DFT results

## BeHg3Te4 [#215]
r²SCAN results
formation energy per atom: -0.24 eV atom⁻¹

## Cd4HgS4Se [#160]
HISS+SOC results
calculated lowest direct band-gap energy E_dir: 1.628 eV

## Pd2Bi [#189], Ag-on-Pd substitution (AgPd) (13-fold site), 1/18 substitution
r²SCAN results
substitution energy: 0.55 eV

## Hg3ZnS4 [#8]
GGA-PBEsol results
softest optical mode frequency at q = 0 (negative if unstable): 23.47 1/cm

## GaAl5N4P2 [Cm]
r²SCAN results
a: 17.71 Å
b: 3.357 Å
unit-cell edge length c: 5.398 Å

## HfCu2In, (110) film, about 9 Å thick
rev-vdW-DF2 results
density of electronic states g(E) within roughly 0.2 eV on either side of the Fermi level: 0.471 states/eV per atom

## La3Ag2Zn, (110) film, about 11 Å thick ({110} on the underlying cubic axes), with Y for the outermost La
r²SCAN results
density of electronic states g(E) within roughly 0.2 eV on either side of the Fermi level: 0.950 states/eV per atom

## HfSnO4 [#119], neutral vacancy on the Sn sublattice (VSn), 30-atom cell, chemical potentials of the pure elements
HSE results
remark: doubtful: it includes the strain energy of another functional's geometry
defect formation energy: 12.19 eV

## Mn2AlO6 [#162], (10-10) face, film thickness 16.3 Å
HSE results
largest single-site spin moment (m_max): 2.666 μ_B

## In3Al3P2As4 [#21], neutral vacancy on the Al sublattice (VAl) (next to 4 As), supercell of 24 atoms
rev-vdW-DF2 results
calculated largest energy gap near the Fermi level: 0.750 eV
calculated HOMO-LUMO gap: 0.000 eV

## Fe3Co3PdNi9 [Pm], neutral Ni vacancy (site 4 of 9), 32-atom cell
GGA-PBEsol results
density of electronic states g(E) within roughly 0.4 eV on either side of the Fermi level: 1.079 states/eV per atom
spin polarization near E_F: -54.06 %
net magnetic moment of the simulation cell (spin only): 37.25 μ_B
largest single-site spin moment (m_max): 2.791 μ_B

## Y6Ge2SbSe3 [#2], I-on-Se substitution (ISe) (site 2 of 2), 1/12 substitution
r²SCAN results
density of electronic states g(E) within roughly 0.4 eV on either side of the Fermi level: 0.230 states/eV per atom

## V5Mo3 [#123], W-on-Mo substitution (W_Mo) (site 2 of 2), 1/12 substitution
GGA-PBEsol results
substitution energy: 0.11 eV

## mitrofanovite Pt3Te4 [R-3m], (11-20) surface, 10.0 Å film
GGA-PBEsol results
density of electronic states g(E) within roughly 0.2 eV on either side of the Fermi level: 0.523 states/eV per atom

## MgY2Pt3Ge4 [#115], neutral vacancy on the Y sublattice (VY), supercell of 30 atoms
r²SCAN results
density of electronic states g(E) within roughly 0.4 eV on either side of the Fermi level: 0.407 states/eV per atom

## CdBr2 (cadmium dibromide) [#166], nanosheet, 2L
CHGNet 0.3.0+D3(BJ) (machine-learned potential) results
energy of cleavage: 0.21 J/m²

## YSc3Al2N6 [C2/m]
rev-vdW-DF2 results
calculated largest energy gap near the Fermi level: 0.342 eV
calculated HOMO-LUMO gap: 0.342 eV

## Hf3ZnGa3 [#12], (001) face, film thickness 12.3 Å
r²SCAN results
mean distance to the closest neighbouring atom: 2.585 Å
geometric slab thickness excluding atomic radii: 10.93 Å
shortest interatomic distance: 2.406 Å

## wurtzite beryllium monoxide [#186]
HSE results
calculated largest energy gap near the Fermi level: 9.625 eV
calculated HOMO-LUMO gap: 9.625 eV
experimental value: band gap = 10.6 eV

## Sc2BiSbTe6 [#8]
PET-OMAD-S+D3(BJ) (machine-learned potential) results
softest optical mode frequency at q = 0 (negative if unstable): 38.76 1/cm

## MgSc2Fe [#123], (110) face, film thickness 8.8 Å
r²SCAN results
density of electronic states g(E) within roughly 0.2 eV on either side of the Fermi level: 1.054 states/eV per atom

## NbW3Mo2C3 [#156], vanadium-on-Nb substitution, 1/4 substitution
DFT-LDA results
density of electronic states g(E) within roughly 0.4 eV on either side of the Fermi level: 0.452 states/eV per atom

## B2 MnPd, Fe-on-Mn substitution (FeMn), 1/16 substitution
HSE12s results
density of electronic states g(E) within roughly 0.4 eV on either side of the Fermi level: 0.387 states/eV per atom
spin polarization near E_F: 7.53 %
largest single-site spin moment (m_max): 4.661 μ_B

## HfTaTi2Se8 [#8], neutral interstitial H atom (H_i), 36-atom cell, chemical potentials of the pure elements
optB88-vdW results
remark: doubtful: it includes the strain energy of another functional's geometry
defect formation energy: 1.03 eV